r2SCAN+rVV10//rev-vdW-DF2 predicts that Rh(CH2CHCH2)3* + O* → Rh(CH2CHCH2)2* + CH2CH(CH2)O* on Rh(211) (remark: the same calculation in rev-vdW-DF2 missed its lab check; a much lower path may exist; only an estimate, as no saddle converged; the slab's lower magnetic state isn't used) has an energy barrier measured from the isolated adsorbed reactants of 1.27 eV.

DFT-r2SCAN gives an H atom (neighbours Zn at 1.69 Å (which has 3 O), Zn at 1.72 Å (3 O), In at 2.34 Å (2 O); nearest O at 2.57 and 2.81 Å) at an O vacancy holding one H (charge -1; as H on metal; the missing O was bonded to 2 In and 2 Zn; nearest metals Zn at 1.7 Å, Zn at 1.9 Å, In at 2.7 Å, In at 2.7 Å and Ga at 3.2 Å) in a-InGaZnO4 (cooling rate 270 K/ps) (remark: such values missed their lab check, which had only other elements; a learned potential made the glass; metals trap two of the electrons, and in HSE06 such forms are almost never as stable as charge +1; includes a lasting rearrangement of the glass) an electric quadrupole coupling constant C_Q of the ²H nucleus of 0.050 MHz and a η (EFG) of 0.60.